Formula, Symmetry, System, Theory, Remark, Work function φ [eV], experimental value
NbWSi4(100), C2/m, 4.0 Å film, rSCAN, -, 4.49, -
CoFe, Cmmm, "(010) surface, 12.0 Å film", PBEsol, -, 5.05, -
Nb3B2, P4/mbm, "(100) surface, 9.2 Å film", PBE, -, 3.47, Nb3B2 (P4/mbm): work function 3.35 eV (extrapolated to 0 K from linear high-temperature dependence)
hafnium phosphide (HfP), Fm-3m, "(001) surface, 13.1 Å film", LDA, -, 3.98, -
CaF2-type cobalt disilicide(111), -, 6.2 Å film, LDA, -, 5.25, CoSi2 (Fm-3m): work function 4.4 eV
AgInSn(010), Amm2, 5.2 Å film, r²SCAN, -, 4.10, -
TaAsBr, -, "neutral As vacancy in a sheet, 36-atom cell", PBE, doubtful, 3.79, -
IrPtAl2(110), P4/mmm, 4.1 Å film, PBE, -, 4.92, -
TaWMo(100), Fmm2, 6.4 Å film, PBE, -, 4.02, -
PbGe(11-20), P3m1, 3.9 Å film, PBEsol, -, 4.05, -
rock-salt indium nitride(001), -, 9.3 Å film, rev-vdW-DF2, doubtful, 4.48, -
PtAu(10-10), R-3m, 4.9 Å film, PBE, -, 5.68, -
TiSnS2TeSe, -, free-standing 2D crystal, r²SCAN+D3(BJ)-ATM, doubtful, 5.67, -
Ta2NbVTeSe7, -, sheet, HSE06, doubtful: this k-mesh is coarse for a metal, 4.93, -
Ag3Al(100), Pmmn, 9.2 Å film, r²SCAN, -, 4.64, -
Zr2IrAuSn2, R3m, "(11-20) surface, 6.8 Å film", LDA, -, 4.26, -